Computed values

formula  symmetry  system  theory  result
Ti2PtGa  P4/mmm  -  r²SCAN  E_f -0.77 eV per atom
Ag2ZnSiS4  Pc  temperature: 300  Boltzmann equation in PBEsol  isotropic average of κph at T = 300 K from the Peierls-Boltzmann equation at the PBEsol level 0.80 W/(m·K); PBEsol Boltzmann-transport lattice thermal conductivity κl along the lowest-κ direction at 300 K 0.76 W/(m·K); ratio of highest to lowest directional lattice thermal conductivity at 300 K from the Boltzmann transport equation with PBEsol 1.15; PBEsol-BTE average phonon linewidth normalized by frequency at 300 K 3.71 %; coherence fraction κC/κL at 300 K (PBEsol, BTE) 15.29 %
La3AlTe6  Cmc21  -  HSE06+D3  E_f -1.49 eV per atom
AgCu2SbTe4  I-42m  -  HSEsol  E_f -0.12 eV per atom